At the r²SCAN level, PbMoO4 (I41/amd) shows a net spin moment of 0.00 μB per atom.

At the r2SCAN+rVV10 level, Sn (I-43m) (no spin) shows a theoretical density of 5.16 g/cm³ and an energy of cohesion of 3.37 eV per atom. In the lab, Sn (A5, I41/amd) shows a density of 7.3 g/cm³ (298 K). In the lab, Sn (I41/amd) shows a cohesive energy of 301.7 kJ/mol.

At the r2SCAN+rVV10 level, Be2PoTe (R3m) shows a bulk modulus of 56 GPa.

At the r²SCAN level, Cs3WO3N (P2_13) shows an atomic volume of 25.0 A^3/atom.

At the r2SCAN+rVV10 level, Ca2AlGeO6 (P2_1/c) shows an atomic volume of 10.3 A^3/atom.

According to r²SCAN, Sc3CdO (Pm-3m) (spin-orbit: if heavy) has a minimum over directions of the phonon-limited resistivity ρ at room temperature (r2SCAN, with SOC correction if any) of 23.52 uOhm cm, a maximum-to-minimum directional resistivity ratio from r2SCAN with any spin-orbit coupling correction of 1.00, a phonon contribution to the resistivity at 77 K from Ziman's formula with the r2SCAN functional and any spin-orbit coupling (SOC) correction of 1.99 uOhm cm, a temperature coefficient of the phonon-limited resistivity at room temperature (r2SCAN, with any spin-orbit correction) of 0.412 % per K, a Drude momentum relaxation time of electrons at room temperature in r2SCAN, with any spin-orbit coupling correction included of 24.7 fs and a ħω_p (r²SCAN) of 2.90 eV.

At the Boltzmann equation in r2SCAN level, PaNb3O6 (R-3) (temperature: 300, grain: 50) shows a lattice thermal conductivity (κ_xx + κ_yy + κ_zz)/3 at room temperature (r2SCAN, BTE) of 8.17 W m-1 K-1, a smallest principal value of the lattice thermal conductivity tensor at room temperature from the Boltzmann transport equation with r²SCAN of 7.78 W m-1 K-1, a highest-to-lowest directional ratio of lattice thermal conductivity κ_l at room temperature obtained by solving the BTE with r2SCAN force constants of 1.15, a mean phonon Γ/ω at room temperature (r2SCAN BTE) of 1.03 %, a coherence fraction κ_C/(κ_P + κ_C) at room temperature from r2SCAN BTE calculations of 2.10 % and a κ_l,avg at room temperature and grain size d = 50 nm from r²SCAN Boltzmann transport calculations of 3.08 W m-1 K-1.

According to r2SCAN+rVV10, RbPbF3 (Amm2) has an E_form of -2.68 eV per atom.

According to r²SCAN, GeWO4 (C2/m) has a theoretical density of 8.70 g/cm³ and an energy of cohesion of 5.81 eV per atom.

At the r2SCAN+U+rVV10 level, LuCuO3 (Pbcm) shows a theoretical density of 8.32 g/cm³ and a formation energy ΔE_cp relative to the most competing phases of 57 meV/atom.

According to r²SCAN, Ag2AuGe2Si3P6 (Cm) has a bulk modulus of 85 GPa.

At the r2SCAN+rVV10 level, the (1 1 0) surface of ScTe3 (Cmcm) (remark: perhaps lowered by a distortion) shows a surface energy of 0.23 J/m².

According to r2SCAN, with independent particles, RuBe3 (I4/mmm) has a film k at 193 nm of 2.25, a film n at 193 nm of 2.13 and a thickness needed to block 193 nm light to OD 3 of 47 nm.

According to r2SCAN+U, RbTlVO3 (P2_1/m) (remark: the magnetic order is undecided) has a net spin moment of 0.17 μB per atom.

At the HSE06, of the electrons alone, at long wavelengths level, ilmenite-type LiNbO3 shows a double refraction of 0.349 and a n of 1.975. Experiment gives LiNbO3 (R3c) a size of the birefringence of 0.086 (single crystal, at 633 nm) and a refractive index of 2.286 (single crystal, n0).

According to r2SCAN, for the best-conducting or the mean polarisation, LiCd3 (Pm-3m) has a lowest plasmon energy for the most conductive or the average polarisation of 8.34 eV.

At the HSE06 with spin-orbit coupling where it matters, at 300 K level, NaLu6Sn2N9 (P-31m) (carriers: electrons) shows an n-type DOS effective mass m_d* at the HSE06 level of 0.96 mₑ.

According to r2SCANh, Ag2GeTe3 (Cmc2_1) has an E_form of -0.12 eV per atom.

At the r2SCAN+U level, CuBe2AlO4 (R-3m) shows an atomic volume of 8.3 A^3/atom.

According to r2SCAN+rVV10 with independent particles and HSE06's gap, where absorption reaches 1 per μm, SnNbO4 (Cm) (remark: by direct transitions alone, 0.42 eV above the indirect gap) has a photon energy at which the absorption coefficient reaches 1 μm⁻¹ of 2.31 eV.

At the r²SCAN level, Na2Si2O5 (I41) shows a modulus of rigidity (G) of 28 GPa and an elastic modulus (E) of 71 GPa. Measurements on Na2Si2O5 (amorphous) find a shear modulus of 22.9 GPa and a Young's modulus of 60.3 GPa.

According to the RPA on the rivals' mixture (on r2SCAN's orbitals), Ca6BiO6 (I4/mmm) has an E_RPA(compound) − E_RPA(competing phases) of 122 meV/atom.

At the r2SCAN+rVV10 level, the (001) surface of AlHf3S6 (C2/m) shows a surface energy of 0.41 J/m².

At the PBEsol level, Nb2ZnN (P6_3/mmc) shows a modulus of rigidity (G) of 93 GPa and an elastic modulus (E) of 239 GPa.